Calculated properties

Task: estimate the HISS+SOC result for Ti$_{3}$C$_{2}$Ge MAX phase (under biaxial strain of +0.8% in the (0001) plane).
Answer: calculated VBM–CBM gap 0.0 eV
Measurements on unstrained Ti3C2Ge (MAX phase, P63/mmc) find a band gap of 0 eV (a metal, no gap).

Task: estimate the LDA result for BaIrGe in P4/nmm (-1.5% biaxial strain in the (001) plane).
Answer: calculated VBM–CBM gap 0.0 eV

Q: What does LDA give for Au1 Mo1 Zr2 in Fm-3m?
A: The density of states N(E) averaged over approximately E$_{F}$ ± 0.2 eV is 0.779 states/eV per atom and the ⟨v$_{F}$⟩ is 4.068 10⁵ m/s.

Task: estimate the SG4 result for Ag1 Cs1 Se1 in P4/nmm.
Answer: lowest q = 0 optical phonon frequency ν$_{opt}$ (minus sign if imaginary) 28.98 cm^-1

Q: What does SOGGA11 give for Nb2 Si2 Ta1 in P4/mbm?
A: The average volume per atom is 16 Å3/atom.

Q: What does HSE06 give for Al2 Cs2 P2 S1 in C2/m (under biaxial strain of +2% in the (001) plane) (remark: without LO-TO splitting)?
A: The ω$_{max}$(Γ) is 422 cm^-1.

Q: What does r2SCAN give for C5 Nb2 Si2 Ta1 in P3m1?
A: The ΔE$_{f}$ is -0.1 eV per atom.

Q: What does r2SCAN give for B1 AlN (under biaxial strain of -3.6% in the (001) plane)?
A: The mass density is 4.315 g/cm^3, the mean distance to the closest neighbouring atom is 1.946 Å, the minimum first-shell distance around N is 1.946 Å, the d$_{max}$ from N to its first coordination shell is 2.082 Å and the strain along the (001) plane normal is 3.132 %.
Experiment gives unstrained AlN (P63mc) a density of 3.25 g/cm³ (ceramic).

Q: What does r2SCAN give for C2 Sc3 in P-3m1 (under an applied pressure of 10 GPa)?
A: The relative volume variation is -17.36 %.

Task: estimate the HSE06+D3(BJ) result for 1T-PtSe$_{2}$ in P-3m1 (remark: doubtful: it relaxed to a cell whose proportions differ from the given one's by over 8%).
Answer: density of states N(E) averaged over approximately E$_{F}$ ± 0.4 eV 0.178 states/eV per atom and highest zone-center phonon frequency of the computed cell 241.3 cm^-1

Task: estimate the EAM (force field) result for Ag1 Mg1 Pt1 Zr1 in F-43m.
Answer: modulus of rigidity (Hill average) 34.74 GPa, Hill-averaged Young's modulus 96.53 GPa, C11 160.7 GPa, C12 138.2 GPa, C44 70.46 GPa and Hill-averaged Poisson ratio 0.390

Q: What does HSE06 give for Pb1 Si1 in Iba2?
A: The average volume per atom is 27 Å3/atom.

Q: What does v2-sregTM give for HfVI6 in P-31m (remark: not the ground state)?
A: The net magnetization is 0.4 μ_B/atom.

Task: estimate the HSE06 result for Cr3Al in Fm-3m (remark: doubtful).
Answer: net magnetization 0.8 μ_B/atom

Task: estimate the r2SCAN result for Br6 K1 Na1 Pb1 Sn1 in R3.
Answer: average high-frequency dielectric constant 4.009 and zero-frequency electronic refractive index (directional average) 2.002

Task: estimate the HISS+SOC result for As2 Be3 H3 Sb1 Sr3 in R3.
Answer: longitudinal sound speed in the polycrystalline material 5.242 km/s, polycrystalline transverse sound velocity 3.277 km/s and θ$_{D}$^el 417.1 K